Calculated properties

According to r2SCAN+rVV10, RuAl2(001) with a Ba2PCl(0001) overlayer has a work of interfacial separation of 0.694 J/m², a shortest film–substrate distance of 2.47 Å and an interfacial dipole shift of -0.669 eV.

According to r2SCAN+rVV10, P63/mmc Mo2GaC(0001) on I-42d CuAlTe2(103) (remark: this method failed a lab check: work of separation) has a work of interfacial separation of 2.81 J/m².

At the r2SCAN+rVV10 level, CaO2(001) with an InP(110) overlayer shows a work of interfacial separation of 1.13 J/m², a shortest film–substrate distance of 1.57 Å and an interfacial dipole shift of 0.622 eV.

According to r2SCAN+rVV10, P63/mmc MoTe2(0001) on P-3m1 MgO2H2(0001) has a work of interfacial separation of 0.265 J/m², a shortest film–substrate distance of 2.69 Å and an interfacial dipole shift of 0.203 eV.

According to r2SCAN+rVV10, P42/mnm RuO2(110) on Pm-3m SrTiO3(100), fit 2 (remark: this method failed a lab check: work of separation) has a work of interfacial separation of 1.60 J/m².

At the r2SCAN+rVV10 level, Pmc21 ScAlN2(100) [wurtzite (11-20)] on Pnna BiNbO4(010) shows a work of interfacial separation of 1.58 J/m², a shortest film–substrate distance of 2.16 Å and an interfacial dipole shift of -0.112 eV.

At the r2SCAN+rVV10 level, Pt3Te4(0001) with a Na(110) overlayer shows a work of interfacial separation of 1.13 J/m², a shortest film–substrate distance of 3.00 Å and a Φ(Na) − Φ(Pt3Te4) of -1.83 eV.

According to r2SCAN+rVV10, Na2PtO2(001) with an Al(110) overlayer, coincidence cell 2 (remark: this method failed a lab check: work of separation) has a work of interfacial separation of 0.808 J/m².

At the r2SCAN+rVV10 level, BaSnO3(100) with a CsH(100) overlayer shows a work of interfacial separation of 1.65 J/m², a shortest film–substrate distance of 1.82 Å and an interfacial dipole shift of -2.94 eV.

According to r2SCAN+rVV10, Fm-3m BaTe(100) on Amm2 BaTiO3(100) has a work of interfacial separation of 0.645 J/m², a shortest film–substrate distance of 2.66 Å and an interfacial dipole shift of -0.222 eV.

According to r2SCAN+rVV10, Ba3As14(010) with a Ge(110) overlayer has a work of interfacial separation of 0.873 J/m², a shortest film–substrate distance of 2.47 Å and an interfacial dipole shift of 0.704 eV.

At the r2SCAN+rVV10 level, Nb3Si(100) with a ScS(100) overlayer shows a work of interfacial separation of 2.21 J/m², a shortest film–substrate distance of 2.47 Å and a Φ(ScS) − Φ(Nb3Si) of -0.850 eV.

According to r2SCAN+rVV10, InGaP2(112) [zincblende (110)] with a FePd(001) overlayer (remark: this method failed a lab check: work of separation) has a work of interfacial separation of 2.65 J/m².

According to r2SCAN+rVV10, ZrSiO4(101) (zircon type) with a Mo(110) overlayer (remark: this method failed a lab check: a work of adhesion's change between two substrates) has a work of separation (WoS) of 1.74 J/m², a Wad (capped at 2γ_metal) of 1.74 J/m² and a contact angle of 119 degrees.

According to r2SCAN+rVV10, Ge(100) with a TbNiSb(100) overlayer has a work of interfacial separation of 1.78 J/m², a shortest film–substrate distance of 2.23 Å and an interfacial dipole shift of -0.735 eV.

According to r2SCAN+rVV10, CuSbS2(001) with a SrO(100) overlayer has a work of interfacial separation of 0.644 J/m², a shortest film–substrate distance of 1.96 Å and an interfacial dipole shift of -1.61 eV.

According to r2SCAN+rVV10, SrHBr(001) with a MgF2(100) overlayer has a work of interfacial separation of 0.159 J/m², a shortest film–substrate distance of 3.14 Å and an interfacial dipole shift of 0.0468 eV.

At the r2SCAN+rVV10 level, hexagonal MoS2(0001) with a Ti6O(0001) overlayer (remark: this method failed a lab check: work of separation) shows a work of interfacial separation of 2.12 J/m².

According to r2SCAN+rVV10, P21/m ZrS3(001) on Fm-3m Mg2Ge(110) has a work of interfacial separation of 0.815 J/m², a shortest film–substrate distance of 2.47 Å and an interfacial dipole shift of 1.28 eV.

At the r2SCAN+rVV10 level, TlInTe2(211) with a HoTe(100) overlayer (remark: this method failed a lab check: work of separation) shows a work of interfacial separation of 0.770 J/m².

According to r2SCAN+rVV10, Mo2N(100) (anti-anatase type) with a W(110) overlayer has a work of separation (WoS) of 4.57 J/m², a Wad (capped at 2γ_metal) of 4.57 J/m², a contact angle of 80.2 degrees and a metal–substrate distance of 2.27 Å.

According to r2SCAN+rVV10, CeO2(110) with an YFeO3(100) overlayer has a work of interfacial separation of 1.52 J/m², a shortest film–substrate distance of 2.17 Å and an interfacial dipole shift of 0.535 eV.

At the r2SCAN+rVV10 level, AgGaSe2(101) with a tetragonal GeO2(110) overlayer shows a work of interfacial separation of 0.844 J/m², a shortest film–substrate distance of 1.94 Å and an interfacial dipole shift of 0.364 eV.

According to r2SCAN+rVV10, PtIn2(111) with an Au(111) overlayer has a work of interfacial separation of 1.95 J/m², a shortest film–substrate distance of 2.61 Å and a Φ(Au) − Φ(PtIn2) of 0.951 eV.

According to r2SCAN+rVV10, Ag2ZnSnS4(001) with a NaCl(100) overlayer has a work of interfacial separation of 0.429 J/m², a shortest film–substrate distance of 2.98 Å and an interfacial dipole shift of -0.475 eV.

At the r2SCAN+rVV10 level, Ba2ZnO3(001) with a ZnSe(100) overlayer shows a work of interfacial separation of 0.973 J/m², a shortest film–substrate distance of 1.88 Å and an interfacial dipole shift of 1.87 eV.

At the r2SCAN+rVV10 level, Ti2O(01-11) with an In(101) overlayer, coincidence cell 2 shows a work of interfacial separation of 1.97 J/m², a shortest film–substrate distance of 2.78 Å and a Φ(In) − Φ(Ti2O) of 0.436 eV.

According to r2SCAN+rVV10, LaCd(110) with a Co2MnSi(110) overlayer has a work of interfacial separation of 2.47 J/m², a shortest film–substrate distance of 2.59 Å and a Φ(Co2MnSi) − Φ(LaCd) of 1.41 eV.

At the r2SCAN+rVV10 level, Ta2O5(100) with a CaCl2(110) overlayer shows a work of interfacial separation of 0.623 J/m², a shortest film–substrate distance of 2.31 Å and an interfacial dipole shift of 1.29 eV.

At the r2SCAN+rVV10 level, TlInSe2(110) with a TiS2(0001) overlayer shows a work of interfacial separation of 0.310 J/m², a shortest film–substrate distance of 3.30 Å and an interfacial dipole shift of 1.33 eV.

According to r2SCAN+rVV10, InGa3N4(010) [wurtzite (11-20)] with an YB6(110) overlayer (remark: this method failed a lab check: work of separation) has a work of interfacial separation of 2.45 J/m².

At the r2SCAN+rVV10 level, MoSe2(0001) with an InS(010) overlayer shows a work of interfacial separation of 0.270 J/m², a shortest film–substrate distance of 3.49 Å and an interfacial dipole shift of 0.170 eV.